We ran DFT-r2SCAN on YInAl [P6̄m2] and found that its ⟨V_Bader⟩(Y) is 17.5 Å3, its ⟨V_Bader⟩(In) is 31.6 Å3 and its ⟨V_Bader⟩(Al) is 19.8 Å3.

When MgFeInO₄ [Imma] is calculated with r²SCAN+U, the ⟨V_Bader⟩(Mg) is 4.6 Å3, the ⟨V_Bader⟩(Fe) is 9.8 Å3, the ⟨V_Bader⟩(In) is 11.0 Å3 and the ⟨V_Bader⟩(O) is 13.8 Å3.

We ran DFT-r2SCAN on CaScGe [P4/nmm] and found that its ⟨V_Bader⟩(Ca) is 16.2 Å3, its ⟨V_Bader⟩(Sc) is 14.2 Å3 and its ⟨V_Bader⟩(Ge) is 44.2 Å3.

When TlIn₂TaCl₈ [P1̄] is calculated with r²SCAN+rVV10, the ⟨V_Bader⟩(Tl) is 33.1 Å3, the ⟨V_Bader⟩(In) is 31.3 Å3, the ⟨V_Bader⟩(Ta) is 10.9 Å3 and the ⟨V_Bader⟩(Cl) is 30.6 Å3.

When Mg₃Ag₂Bi [P4/mmm] is calculated with DFT-r2SCAN, the ⟨V_Bader⟩(Mg) is 7.2 Å3, the ⟨V_Bader⟩(Ag) is 32.3 Å3 and the ⟨V_Bader⟩(Bi) is 39.8 Å3.

When VNi12Zn3 [P4/mmm] is calculated with DFT-r2SCAN, the ⟨V_Bader⟩(V) is 8.9 Å3, the ⟨V_Bader⟩(Ni) is 11.3 Å3 and the ⟨V_Bader⟩(Zn) is 10.5 Å3.

We ran DFT-r2SCAN on ScMgCo4 [F-43m] and found that its ⟨V_Bader⟩(Sc) is 10.8 Å3, its ⟨V_Bader⟩(Mg) is 5.6 Å3 and its ⟨V_Bader⟩(Co) is 16.1 Å3.

We ran DFT-r2SCAN on BaSr₅Pt₃ [P2/m] and found that its ⟨V_Bader⟩(Ba) is 36.2 Å3, its ⟨V_Bader⟩(Sr) is 29.0 Å3 and its ⟨V_Bader⟩(Pt) is 55.5 Å3.

We ran DFT-r2SCAN on Mg₄Cu [I4/m] and found that its ⟨V_Bader⟩(Mg) is 13.3 Å3 and its ⟨V_Bader⟩(Cu) is 43.9 Å3.

When Tl₂YNpO₈ [Cmmm] is calculated with DFT-r2SCAN, the ⟨V_Bader⟩(Tl) is 16.3 Å3, the ⟨V_Bader⟩(Y) is 13.0 Å3, the ⟨V_Bader⟩(Np) is 13.4 Å3 and the ⟨V_Bader⟩(O) is 15.0 Å3.

We ran DFT-r2SCAN on Fe₄Ni₁₅Ru [P4/mmm] and found that its ⟨V_Bader⟩(Fe) is 10.2 Å3, its ⟨V_Bader⟩(Ni) is 11.0 Å3 and its ⟨V_Bader⟩(Ru) is 14.1 Å3.

When Rb₃H₂I₃ [P1̄] is calculated with r²SCAN+rVV10, the ⟨V_Bader⟩(Rb) is 30.6 Å3, the ⟨V_Bader⟩(H) is 8.7 Å3 and the ⟨V_Bader⟩(I) is 58.7 Å3.